{"compound": "c-boron nitride", "system": "pair made of C on the B site and H at an interstitial site, charge +1, spin 1/2, about C3v symmetry", "method": "r²SCAN on HSE06 geometries", "integrated spin density summed over all B sites [electrons]": 0.11, "integrated spin density summed over all C sites [electrons]": 0.46, "integrated spin density summed over all H sites [electrons]": 0.11, "integrated spin density summed over all N sites [electrons]": 0.32}